With a collision-limit estimate on ωB97M-V//PBE0-D3(BJ), we obtain for the gas-phase reaction Mo(tBu)F5 → MoF5 + tBu (remark: not checked against measurements; unsure, as CCSD(T) disagrees) a log10 of an upper bound on the high-pressure rate constant in s⁻¹ at 200 °C of 11.1 and a log10 of an upper bound on the high-pressure rate constant in s⁻¹ at 300 °C of 12.7.
With ωB97M(2)//PBE0-D3(BJ), we obtain for the gas-phase reaction Mo(nPr)Cl5 → MoCl5 + nPr a bond dissociation enthalpy (BDE) at 298 K of 89.1 kJ/mol.
Calculations on an O atom (of a hydroxyl; neighbours Zn at 2.14 Å (which has 5 O), In at 2.15 Å (6 O), In at 2.57 Å (6 O); H at 0.979 Å; 0.98 Å from the defect) at interstitial H (charge +1; as a hydroxyl; nearest metals Zn at 2.4 Å, In at 2.5 Å, In at 2.7 Å, Ga at 3.0 Å and In at 3.0 Å) in In-Ga-Zn oxide (amorphous, 3:1:2 metal atomic ratio) with LAK ΔSCF on r2SCAN geometries (remark: a learned potential made the glass; without the cell's charged background, about 0.2 eV higher per unit of positive charge) yield a ΔBE(O 1s) relative to the O mean in the defect-free film of 1.04 eV.
With DFT-r2SCAN, we obtain for a silver substitutional on carbon in cubic TiC (Fm-3m) (remark: not checked against measurements) a dissolution energy of Ag with bulk Ag and diamond as reference states of 5.23 eV.
With optB88-vdW//rev-vdW-DF2, we obtain for CH3CH adsorbed on Si-terminated Mo5Si3(110) (remark: the same calculation in rev-vdW-DF2 missed its lab check) a formation energy with CH4(g) and H2(g) as reference states of 1.16 eV.
With r2SCAN ΔSCF, we obtain for a germanium substitutional on silicon paired with a vacancy on the oxygen sublattice in alpha-quartz SiO2 (P3_221) (charge +2, atom: Ge with 3 O at 1.67 to 1.69 Å, part of the defect) (remark: such values missed their lab check) a final-state contribution to the Ge 2p core-level shift relative to Ge on the Si site in charge state 0 of -0.17 eV.
Calculations on formation of the PH3⁺ fragment ion via e⁻ + Cu(PH3) → Cu + PH3⁺ + 2e⁻ in the gas phase with r2SCAN-D4//ωB97X-D3(BJ) (remark: not checked against measurements) yield an Eth (thermochemical, 0 K) of 10.44 eV.
With LAK on r2SCAN geometries, we obtain for an O atom (bonded to 4 In; 2.80 Å from the defect) at an O vacancy holding two H (charge 0; as two H on metals; the missing O was bonded to 2 In and 1 Ga; nearest metals Ga at 1.9 Å, In at 2.1 Å, In at 2.2 Å, Ga at 3.6 Å and In at 3.7 Å) in amorphous InGaO_x (In/Ga = 1/1) (remark: such values missed their lab check; a learned potential made the glass) a nuclear quadrupole coupling constant C_Q of ¹⁷O of -3.19 MHz.
Calculations on an O atom (bonded to 4 Zn at 1.92 to 2.12 Å) (the higher in coupling of 2 such) in amorphous InZnO_x (In/Zn = 1/5) (quenched sample no. 1, free of defects) with HSE06 on r2SCAN geometries (remark: such values missed their lab check; a learned potential made the glass) yield a nuclear quadrupole coupling constant C_Q of ¹⁷O of 3.13 MHz.
With PBEsol on r2SCAN+rVV10 geometries, we obtain for a free-standing wurtzite (P6_3mc) GaN(0001) slab with 6 cation layers ((2×2) surface cell, NH2⁻ on the positive face and H⁺ on the negative face, 3 of each added per 35 Å²) (remark: not checked against measurements; sensitive to the arrangement of H) an electron potential energy in vacuum outside the positive polar surface minus that outside the negative one of 1.40 eV.
With PBE0-D3(BJ)//ωB97X-D3(BJ), we obtain for the gas-phase dissociative electron attachment e⁻ + RhCp(CO)(py) → RhCp(py)⁻ (rearranged) + CO (py: pyridine) (remark: not checked against measurements) an Eth (thermochemical, 0 K) of 0.96 eV.
With DFT-r2SCAN, we obtain for an O atom (bonded to 2 Hf at 1.99 to 2.11 Å and 1 Ti at 2.11 Å; 2.1 Å into the amorphous HfO2 from the electrode's outer plane) in a stack of amorphous HfO2 capacitor with TiN(001) electrodes (remark: one small model of the interface; the stack has a lower, rebuilt form) an oxygen net charge from Bader partitioning of the ground-state density of -1.34 e and a number of electrons gained by the core-ionized atom in bands within ~1 eV of EF of 0.00.
Calculations on interstitially incorporated Al in amorphous HfO2 (average of the lowest-energy sites of the cells) with DD-PBE0 on r2SCAN geometries (remark: not checked against measurements; a learned potential made the glass; charge or spin leaves the guest in some cells; a charge between them is left out, as it didn't stay on the guest) yield an ε(+1/+3) − Ev of 4.41 eV.
With r2SCAN+rVV10 on rescaled rev-vdW-DF2 geometries, we obtain for substitutional B at the Zr site 1.1 Å below the Si-terminated ZrSi2(021) surface (axes c < a < b, B relaxes off the site) (remark: the same calculation in rev-vdW-DF2 missed its lab check on pure metals; metastable, as a structure with a displaced host atom lies over 1 eV lower) an energy change on replacing one zirconium atom with boron drawn from gaseous BH3 less 3/2 H2, the removed atom going to solid zirconium of 3.87 eV.
Calculations on the boron self-interstitial in c-BN (lowest-energy structure taken separately for each charge) with DD-r2SCAN (remark: not checked against measurements) yield an ε(0/+1) − Ev of 4.19 eV, a pressure dependence of the (+1/0) level above EV, d(ET − EV)/dP of 9 meV/GPa and a d[EC − ε(+1/0)]/dP of -5 meV/GPa.
With DFT-HSE06, we obtain for Ge on C's site in 4H-SiC (P63mc) (4H polytype, hexagonal (h) C site, neutral) a Ge-Si bond length (3 nearest Si atoms) of 2.15 Å, a radial force constant kr between Ge and each of its 3 nearest Si neighbours of 18.8 eV/Å², a d(Ge–Si) for the 4th nearest Si atom of 2.17 Å and a Ge–Si stretching force constant for the 4th nearest Si atom of 17.0 eV/Å².
Calculations on one fluorine atom introduced into the amorphous Ta36Si14N50 structure (in one cell, at the highest saddle of the easiest endless path, with nearby atoms Si 1.88, Ta 2.07, Si 2.16 Å away) with DFT-r2SCAN (remark: a learned potential made the glass) yield a QTAIM charge on F of -0.85 e, a partial atomic volume Ω_F (rough estimate) of 0.5 Å^3 and a maximum host-atom displacement (N atom) of 0.67 Å.
Calculations on a gallium substitutional on aluminum in B3 AlSb (uncharged defects, concentration 1×10^20 cm^-3) with HSE06 (partly with r2SCAN force constants) + T-matrix and Boltzmann transport (remark: the same calculation in r2SCAN missed its lab check) yield a κ_lat(200 K) of 71.6 W m⁻¹ K⁻¹, a κ_lat(400 K) of 37.0 W m⁻¹ K⁻¹ and a κ_lat(600 K) of 23.8 W m⁻¹ K⁻¹.
Calculations on the reaction [C4H7O]* + MoO2Cl2 → Cl* + [C4H7O]MoO2Cl* at a full inhibitor layer of butanal (bound by butanal → C4H7O* + ½ H2; 3.8 per nm²) on bare Ru(0001) surface (1.57 nm² surface unit cell, gas-phase pressure of 10 Pa) with transition-state theory on rev-vdW-DF2//r2SCAN+rVV10 (remark: not checked against measurements; from a constrained structure, not a true saddle; with estimated vibrations) yield a log10 of forward reaction events per site per second at 400 °C, disregarding the reverse reaction of 4.2.
With BEEF-vdW + harmonic transition-state theory on rescaled rev-vdW-DF2 geometries and vibrations, we obtain for migration of the F atom deeper into C54-type TiSi2 at its Si-terminated (111) surface (axes a < b < c, the most weakly bound atom of an adsorbed layer of 10.3 F atoms/nm² (7 per cell), with the others left on the surface, from its most stable site up to 2.15 Å deep to that 2.15 to 4.3 Å deep) (remark: not checked against measurements; the clean surface is partly reconstructed; the layer reconstructs the surface, and other reconstructions may be lower; the saddle leads to a state with a displaced host atom) a log₁₀ k (T = 200 °C, k in s⁻¹) of 9.2, a log₁₀ k (T = 300 °C, k in s⁻¹) of 9.8 and a log₁₀ k (T = 400 °C, k in s⁻¹) of 10.3.
With ωB97X-D3(BJ), we obtain for gaseous NH2I⁺ (doublet, cation of: iodoamine) an energy of zero-point vibrations of 0.675 eV.
With HSE06 (relaxed in HSE06) + transition-state theory with r2SCAN prefactors, we obtain for hydrogen interstitial (H_i) in a-In-Ga-Zn-O with In:Ga:Zn = 3:2:1 (averaged across sites) (remark: a learned potential made the glass; not checked against measurements) a log10 of the intersite proton jump rate in Hz at 100 °C, lowest-barrier hop between O sites, charge state +1 of 5.3, a log10 of the intersite proton jump rate in Hz at 250 °C, lowest-barrier hop between O sites, charge state +1 of 7.3 and a log10 of the intersite proton jump rate in Hz at 400 °C, lowest-barrier hop between O sites, charge state +1 of 8.5.
Calculations on aqueous-phase [Fe(C3H2O4)2(H2O)2]− (octahedral, sextet, ligand bound by 4 carboxyl O; ligand, in any protonation state: malonate) with B3LYP-D4/C-PCM with no outer waters yield a length of the O–H bond to the most positive H atom of 0.972 Å, an E_ZPE of 414.6 kJ/mol and a coordination number of the Fe center of 6.
With DFT-HSE06, we obtain for LuAgPb (P-62m) (r2SCAN structure) a mean Fermi velocity vF of 5.24 ×10⁵ m/s.